Calculated properties

* Pd6NiCr (space group P4/mmm, no. 123): HSE06 (remark: not the ground state) density of states within about 0.2 eV of the Fermi level 0.780 states/eV per atom, spin polarisation near the Fermi level -12.31 %, largest spin moment on one atom 3.648 μB
* delta-dinickel silicide: HSE06 calculated band gap 0.00 eV [experimental value: band gap 0 eV (metallic, no gap)]
* FeZrMgGe2 (space group C2/m, no. 12): MACE-MPA-0 (machine-learned potential) formation energy -0.38 eV per atom
* Ge4SOTe2 (space group Fmm2, no. 42): HSE06 volume 27.4 Å³ per atom